{"formula": "H₃PO₄ attack on an InCl₂(H₂O)-NHIn(OH)₂(H₂O) cluster representing InN with In–N bond rupture in aqueous medium", "case": "3 additional explicit waters, etchant concentration 1 mol/L, via initial coordination of the entering group to the metal", "xc": "ωB97M-V/SMD//B3LYP-D4", "remark": "this method missed its lab check; includes the metal's uptake of water; the metal may hold too few waters; forms with a further bridge, which can be much lower, were left out", "G(reactant complex) − G(separated reactants) at 25 °C [kJ mol⁻¹]": -58.7, "first transition-state free energy referenced to the reactants at infinite separation (indium–oxygen bond formation, 25 °C) [kJ mol⁻¹]": -53.1, "Gibbs free energy of the first intermediate (bond intact, new non-water ligand on the metal) relative to the separated reactants at 25 °C [kJ mol⁻¹]": -82.6, "ΔG(separated reactants → transition state 2) for forming the In–O bond at 25 °C [kJ mol⁻¹]": -74.4, "Gibbs energy of the 2nd intermediate with respect to the infinitely separated reactants at 25 °C (bond retained, new group other than water coordinated to the metal) [kJ mol⁻¹]": -75.3, "Gibbs energy of the third transition state relative to the separated reactants (In-N breaks, In-O breaks and H transfer, 25 °C) [kJ/mol]": -10.7}
{"formula": "reactant complex of the gas-phase abstraction Si(CH3)3(N(CH3)2) + Br → Si(CH2)(CH3)2(N(CH3)2) + HBr", "case": "doublet state", "xc": "ωB97M-V//ωB97X-D3(BJ)", "remark": "not checked against measurements", "relative enthalpy ΔH at 298 K (isolated reactants taken as zero) [kJ mol⁻¹]": -61.7}
{"formula": "amorphous multicomponent oxide with In, Ga and Zn cations in a mole ratio of 3:2:1", "case": "In atom (with a share of the trapped electrons; neighbours O at 2.15, 2.21, 2.28 and 2.58 Å; nearest metal In at 2.79 Å; 4.69 Å from the defect) at interstitial H (charge -1; as a hydroxyl; nearest metals Ga at 2.4 Å, In at 2.8 Å, In at 3.0 Å, In at 3.2 Å and Ga at 3.2 Å)", "xc": "r²SCAN ΔSCF", "remark": "not checked against measurements; a learned potential made the glass; it may ionize in a larger cell; metals trap two of the electrons, and in HSE06 such forms are almost never as stable as charge +1; includes a lasting rearrangement of the glass; without the cell's charged background, about 0.2 eV higher per unit of positive charge", "In 3d BE shift vs. mean In BE of the defect-free film [eV]": -0.07}
{"formula": "the reaction H2O* → OH* + H* on Mo(321) precovered with 3.0 (CH3)3CN per nm²", "case": "1.67 nm² cell", "xc": "harmonic transition-state theory on r²SCAN+rVV10//rev-vdW-DF2", "remark": "the same calculation in rev-vdW-DF2 missed its lab check on clean surfaces' barriers; the layer has a lower arrangement that the search missed; counts from the reactant's rearranged layer; the top may be too high, as its layer is in a higher form than the reactant's; the search may have missed a lower arrangement of the layer", "log10(k_rev/s⁻¹) at 300 °C, per site at unit coverages": -5.9}
{"formula": "monoclinic ZrO₂", "case": "defect pair of substitutional Ti on the Zr site and substitutional Si on the Zr site, charge +1, spin 1/2, about C1 symmetry, nucleus: O with 3 Zr at 2.12 to 2.24 Å and 1 O at 2.14 Å, with the most spin", "xc": "r²SCAN on HSE06 geometries", "remark": "a lower, rearranged state exists", "nuclear quadrupole coupling constant of ¹⁷O [MHz]": -7.67, "spin-up minus spin-down electron count in the atom's Voronoi cell [electrons]": 0.531}
{"formula": "gaseous Ga2(C11H23NO3)2(Me)2 in the saturated vapor over solid Ga2(C11H23NO3)2(Me)2 (C11H23NO3 has SMILES COCCN(CC(C)(C)[O-])CC(C)(C)[O-])", "case": "hypothetical molecular crystal isostructural with the Al analogue, space group P-1, 1 f.u. per primitive cell", "xc": "r²SCAN+rVV10//rev-vdW-DF2", "remark": "the same calculation in rev-vdW-DF2 missed its lab check on differences between like compounds; melting and decomposition are ignored", "amount fraction at the temperature at which the equilibrium vapour pressure is 1 Torr": 0.49}
{"formula": "pre-reaction complex of the gas-phase protolysis WO(NH₂)₂Cl₂ + NH₃ → WO(NH₂)₃Cl + HCl", "case": "singlet spin state", "xc": "ωB97M-V//ωB97X-D3(BJ)", "remark": "not checked against measurements", "relative enthalpy ΔH at 298 K (isolated reactants taken as zero) [kJ mol⁻¹]": -72.3}
{"formula": "Al-Hf compound Al₃Hf", "sg": "I4/mmm", "case": "isolated 2.88 nm thick (001) slab, Al3Ti-type (D022), 13 atomic planes, Al-terminated top and bottom", "xc": "PBEsol on rescaled r²SCAN geometries", "remark": "this method missed its lab check on elements' work functions", "work function Φ [eV]": 4.30}
{"formula": "diamond cubic Si", "sg": "Fd-3m", "case": "defect pair of a substitutional S impurity and a substitutional Ge impurity, charge +1, spin 1/2, about C3v symmetry, nucleus: Si with 4 Si at 2.35 to 2.36 Å, 3.87 Å from the atom with the most spin, mean of 6 alike", "xc": "hybrid DFT (HSE06)", "remark": "the isotropic part lacks core polarization", "²⁹Si A-tensor principal component of least magnitude [MHz]": -5.62, "middle principal silicon-29 HFC value by magnitude [MHz]": -5.98, "²⁹Si HF tensor principal value Aii (largest in magnitude) [MHz]": -7.35}
{"formula": "HfZrO4", "sg": "Pc", "case": "Rh on Hf's site, net spin 2 μB at charge +1 and 1 μB at charge 0", "xc": "HISS", "mass-weighted displacement ΔQ between charge states +1 and 0 [amu^½ Å]": 3.06, "max. atomic displacement, +1/0 [Å]": 0.26}
{"formula": "oxidation of the Si-H bond of SiH(GeH₃)₂-H (SiGe cluster model) by H₂O₂(aq) with HCl(aq)", "case": "3 additional explicit water molecules, 1 M preassociated etchant, single-step oxidation", "xc": "ωB97M-V/SMD//B3LYP-D4", "remark": "this method missed its lab check; probably too high, as this functional overestimates saddles with a long O-O bond", "TS free energy vs. isolated reactants (Si-O and H-O made, Si-H and O-O broken, with H transfer) at 25 °C [kJ mol⁻¹]": 141.9}
{"formula": "Ge-Ge bond-breaking attack of OH⁻(aq) on the Ge(OH)F₂-GeH₃ cluster model of germanium", "case": "associative attack at 1 molar etchant, with 3 more water molecules included explicitly", "xc": "r²SCAN-D4/SMD//B3LYP-D4", "remark": "this method missed its lab check; ωB97M-V's barriers for Ge and SiGe are far above those from measured etch rates", "overall free-energy barrier ΔG‡ (25 °C, largest climb from the reactants or any earlier minimum) [kJ mol⁻¹]": 121.9, "log10 of the Eyring rate constant per bond (s⁻¹) at 25 °C and 1 M etchant": -8.6}
{"formula": "bare Re(0001) substrate", "case": "ordered monolayer of the carboxylic acid C7H6O2 (R-COOH → RCOO* + ½ H2, R = phenyl), 5.08 molecules/nm², 2 per cell", "xc": "rev-vdW-DF2", "remark": "this kind of calculation missed its lab check; such tilts were far too large", "mean chain tilt from the substrate normal [°]": 5.5}
{"formula": "4H-SiC", "case": "defect pair of a C vacancy defect and substitutional Mg on the Si site, most stable configuration of each charge state", "xc": "hybrid DFT (HSE06)", "remark": "its two charges lie on unlike sites or axes; not checked against measurements", "transition level ε(+1/0) measured from the VBM [eV]": 0.37, "pressure coefficient of the (+1/0) charge transition level with respect to the valence band edge [meV/GPa]": 0, "∂(E_CBM − ε(+1/0))/∂P [meV/GPa]": 2}
{"formula": "Si–N bond cleavage in the silicon nitride cluster model Si(NHSiH₃)₂(OH)-NHSiH₃ by HF with HCl in aqueous solution", "case": "extra explicit H2O: 3, etchant: 1 mol/L, preassociated, mechanism: associative", "xc": "ωB97M-V/C-PCM//B3LYP-D4", "remark": "this method missed its lab check", "free energy of intermediate 2 (an adduct) with respect to the isolated reactants at 25 °C [kJ mol⁻¹]": -7.7, "free energy of adduct intermediate IM3 with respect to the isolated reactants at 25 °C [kJ mol⁻¹]": -45.8}
{"formula": "interstitial-type Ag defect near the boundary of non-crystalline HfO₂ on non-crystalline InGaZn₄O₇", "case": "3.7 Å past interface 2 into the amorphous InGaZn₄O₇, for q = +5 bound to 4 O, for q = +1 bound to 3 O + 3 Zn", "xc": "HISS", "remark": "one site in one model; a metastable level in HSE06; includes a wider rearrangement of the stack; the defect moves or rebonds away from this site; its depth differs with its charge", "E(+4/+1) − EV, with EV of amorphous InGaZn₄O₇ [eV]": 1.39}
{"formula": "added La atom in a-Na₂Si₂O₅", "case": "energetically preferred site of each cell, arithmetic mean over cells", "xc": "DFT (r2SCAN)", "remark": "not checked against measurements; a learned potential made the glass; a charge between them is left out, as it didn't stay on the guest", "transition level ε(+3/+1) measured from the VBM [eV]": 2.98}
{"formula": "PH₃ adsorbed on the bare a-HfO₂ surface (a = amorphous)", "case": "non-dissociative adsorption, θ = 0.84 nm⁻²", "xc": "r²SCAN+rVV10", "remark": "one small patch, and a learned potential made the glass", "net Bader charge of the adsorbate [e]": 0.11, "VL shift upon adsorption [eV]": -0.58}
{"formula": "aluminum antimonide AlSb", "sg": "F-43m", "case": "interstitial O, neutral, defect concentration 1 × 10²⁰ cm⁻³", "xc": "PBEsol (partly with r²SCAN force constants) + T-matrix and Boltzmann transport", "remark": "the same calculation in r2SCAN missed its lab check; from a small supercell, whose images affect the defect strongly; rough, as an atom is too loosely held to be harmonic", "average inverse phonon lifetime due to defects at 0.5 THz [ns⁻¹]": 0.051, "average inverse phonon lifetime due to defects at 1 THz [ns⁻¹]": 2.0, "average inverse phonon lifetime due to defects at 1.5 THz [ns⁻¹]": 47, "average inverse phonon lifetime due to defects at 2 THz [ns⁻¹]": 38, "average inverse phonon lifetime due to defects at 3 THz [ns⁻¹]": 44}
{"formula": "cubic InP", "sg": "F-43m", "case": "defect pair of P on the In site and P on the In site, charge -1, spin 1/2, about C1 symmetry, nucleus: P with 3 P at 2.22 to 2.26 Å, part of the defect, 4.81 Å from the atom with the most spin", "xc": "hybrid DFT (HSE06)", "remark": "this charge is never the stable one", "spin-up minus spin-down electron count in the atom's Voronoi cell [electrons]": 0.002}
{"formula": "oxidation of the Si-H bond of SiH(NH₂)₂-H (H-rich nitride or polysilazane cluster model) by H₂O₂(aq)", "case": "extra explicit H2O: 3, etchant: 1 mol/L, path: alternative to lowest found, mechanism: multistep oxidation", "xc": "PBE0-D3(BJ)/SMD//B3LYP-D4", "remark": "this method missed its lab check", "overall free-energy barrier ΔG‡ (25 °C, largest climb from the reactants or any earlier minimum) [kJ mol⁻¹]": 67.4}
{"formula": "the reaction Al(CH3)3Cl* + NiCl* → Al(CH3)2Cl* + Ni(CH3)Cl* on Ni(111)", "xc": "RPBE//rev-vdW-DF2", "remark": "this method puts whole depositions too far uphill; a bond is so stretched that an adsorbate may be little more than its pieces; a pose with a barely broken bond is lower", "ΔE_rxn (species adsorbed separately) [eV]": -0.56}
{"formula": "non-crystalline In-Ga oxide of metal composition In:Ga = 1:2", "case": "O atom (bonded to 1 In and 2 Ga; 2.56 Å from the defect) at an O vacancy holding one H (charge -1; as H on metal; the missing O was bonded to 1 In and 2 Ga; nearest metals Ga at 1.7 Å, Ga at 1.9 Å, In at 2.2 Å, In at 3.2 Å and Ga at 3.5 Å)", "xc": "DFT (r2SCAN)", "remark": "such values missed their lab check; a learned potential made the glass; the structure isn't a minimum in HSE06; metals trap two of the electrons, and in HSE06 such forms are almost never as stable as charge +1", "nuclear quadrupole coupling constant C_Q of ¹⁷O [MHz]": 5.17, "ηQ": 0.63}
{"formula": "bare Ge(100), with buckled dimers (p(2×2))", "case": "W atom (bonded to 6 F, and to Ge of the surface) of intact adsorbed WF6, coverage 0.78 per nm²", "xc": "HSE06 ΔSCF on r²SCAN+rVV10 geometries", "remark": "its lab check passed, but had no case like this; partly dissociated, with a bond stretched by over 18%; its calibration, in a metal, may not carry over; less sure, as electrons probably drifted into a level that the hole pulls down; less sure for a transition metal in a compound", "W 4f7/2 BE (vs. E_vac of the adsorbate-free surface, one-point calibration to experiment) [eV]": 40.71}